elementary step CH3N(CH3)CHCH2* + * → N(CH3)2* + CH2CH* on Al-terminated NiAl(100) by optB88-vdW//rev-vdW-DF2 (remark: the same calculation in rev-vdW-DF2 missed its lab check) → activation barrier from the adsorbed reactant 0.94 eV, energy of the transition state relative to the gas-phase reactant -1.56 eV
a shorted capacitor of polar (Pca21) Hf0.5Zr0.5O2 (001) on Ti-ended TiN(111) and under W(110), 8 cation planes thick, ordered alloy, rock-salt TiN and bcc W strained to fit the film, abrupt single-domain model, polarization counted from cubic fluorite, polarized away from the top interface by RPBE on r2SCAN+rVV10 geometries (remark: the same calculation in HSE06 missed its lab check; the film became distorted at an interface) → electron barrier (interface that the polarization points toward) 0.32 eV